Simulation summary

## the aqueous half-reaction [Mn(NH3)2(H2O)4]³⁺ + e⁻ ⇌ [Mn(NH3)2(H2O)4]²⁺
PBE0-D3(BJ)/SMD//B3LYP-D4 with 12 explicit outer waters results
remark: the method's mean absolute error on like measurements is 0.19 V
standard potential E° vs. SHE: 1.31 V

## Ge(100)-(2×1) with 0.5 ML OH and 0.5 ML H (one of each on every dimer, OH all on one side of the row), band of the symmetric C-H stretch of CH3 bonded to Si (3 modes per cell) at the reacting site after the step O-H* + SiMe3(NMe2) → O-SiMe3* + HNMe2, 1.3 nm² cell
rev-vdW-DF2 results
remark: not checked against measurements; the product may have lower forms
I$_{IR}$ per cell (E ⊥ surface): 2.3 km/mol

## 3C-SiC (space group F-43m, cubic), Cr on the C site
DFT-HSE06 results
remark: this method missed its lab check
lowest stable charge state q: 0.00 e

## the gas-phase dissociative electron attachment e⁻ + SbI2 → SbI⁻ + I
CCSD(T)//ωB97X-D3(BJ) results
remark: not checked against measurements
thermochemical threshold at 0 K: 0.26 eV

## amorphous ternary oxide containing indium and gallium in a mole ratio of 3 to 1, O atom (bonded to 2 In and 1 Ga; 3.73 Å from the defect) at interstitial H (charge -1; as H on metal; nearest metals In at 1.8 Å, In at 1.9 Å, Ga at 2.8 Å, Ga at 3.0 Å and Ga at 3.7 Å)
DFT-r2SCAN results
remark: such values missed their lab check; a learned potential made the glass; usually not the lowest form at this charge
¹⁷O NMR quadrupolar coupling parameter C_Q: 5.72 MHz
electric field gradient asymmetry parameter: 0.06

## Sr5Sn3 (space group I4/mcm), r2SCAN structure
PBEsol + Boltzmann transport with a constant relaxation time results
remark: the same calculation in r2SCAN missed its lab check on Hall coefficients for a constant mean free path; the structure isn't fully relaxed; a component's sign depends on the scattering that is assumed
ordinary R$_H$ at 295 K (H ∥ a, low-field limit, negative if electron-like): -148 ×10⁻¹⁰ m³/C
R$_H$ (ordinary, B → 0, B ∥ c, T = 295 K, negative if electron-like): -117 ×10⁻¹⁰ m³/C
295 K ordinary Hall coeff. (low field, avg. over directions, − for electrons, + for holes): -137 ×10⁻¹⁰ m³/C

## an adlayer of NO on Si-terminated hexagonal MoSi2(10-11), 1.07 nm² cell
optB88-vdW//rev-vdW-DF2 results
remark: not checked against measurements
coverage-averaged adsorption energy at 1.9/nm², per adsorbate, negative when stable: -2.50 eV
coverage-averaged adsorption energy at 2.8/nm², per adsorbate, negative when stable: -2.43 eV

## clean (110) surface of molybdenum, reaction MoO2Cl2 → MoO2Cl* + Cl* at a full inhibitor layer of trimethylamine (bound by NMe3 → C3H8N* + ½ H2; 3.3 per nm²), less one molecule per cell,, 1.54 nm² cell
rev-vdW-DF2//r2SCAN+rVV10 results
remark: not checked against measurements; an unconfirmed saddle; its electronic state is in doubt
apparent barrier (transition state vs. separated reactants): -4.38 eV

## gas-phase dissociative ionization e⁻ + ZnMe(NC4H8) → ZnMe⁺ + NC4H8 + 2 e⁻, ligand: pyrrolidino
B2GP-PLYP-D3(BJ)//ωB97X-D3(BJ) results
remark: not checked against measurements
thermochemical threshold at 0 K: 10.20 eV

## gas-phase ion-pair formation e⁻ + GeCl2(NMe2) → GeCl(NMe2)⁺ + Cl⁻ + e⁻
r2SCAN-D4//ωB97X-D3(BJ) results
remark: not checked against measurements
thermochemical threshold at 0 K: 6.85 eV

## sphalerite-structure GaN:Sc (29.2 at.% of cations), stress-free, one quasi-random Ga34Sc14N48 cell
DFT-r2SCAN results
remark: not checked against measurements
ΔE relative to wurtzite: 56.1 meV per formula unit

## wurtzite AlN with 8.33% In on the cation sublattice, stress-free, one quasi-random Al44In4N48 cell
DFT-HSE06 results
remark: this method missed its lab check
theoretical E$_g$ (counting any defect levels): 4.80 eV

## methylated a-SiO$_2$ representing SiOCH, with surface densities of 2.8 nm⁻² for Si-CH$_3$ and 1.4 nm⁻² for OH, inhibitor layer of isopropanol (bound by iPrOH + OH* → C3H7O* + H2O), 1.45 nm² cell
HSE06-D3(BJ)//r2SCAN+rVV10 results
remark: r2SCAN+rVV10 missed its lab check on layers' densities and losses; another form might fill its gaps; one patch of a glass that a learned potential made; the slab may have a lower form; this layer may not form
reaction energy per additional molecule on increasing the coverage from 0 to 0.7 nm⁻²: -0.32 eV
reaction energy per additional molecule on increasing the coverage from 0.7 to 1.4 nm⁻²: 0.97 eV

## tetragonal AlTi (space group P4/mmm, tetragonal), V_Al–B complex, B next to 8 Ti and 4 Al
RPBE on rescaled r2SCAN geometries results
remark: not checked against measurements; run without spin, though r2SCAN would give the crystal moments
ZPE-uncorrected E$_{bind}$(B_i–vacancy) with attraction taken as positive: 1.04 eV
trapping energy of interstitial boron at the vacancy (positive if trapping is favourable, including r2SCAN zero-point energy): 1.13 eV

## aqueous conversion of [Ce(NH3)(H2O)8]³⁺ (tricapped trigonal prismatic, doublet) to [Ce(NH3)(H2O)7]³⁺ (square antiprismatic, doublet), balanced by liquid water
PBE0-D3(BJ)/SMD//B3LYP-D4 with no outer waters results
remark: not checked against measurements
standard ΔG at 25 °C: -8.8 kJ/mol

## SiH2Cl2 adsorbed on bare W(110), coverage 0.88 per nm², intact
RPA@PBEsol//r2SCAN+rVV10 results
remark: not checked against measurements; the RPA's k-mesh may be too coarse; at best metastable, as a reacted form is lower in r2SCAN+rVV10
E$_{ad}$ (negative values indicate attraction to the surface): -2.53 eV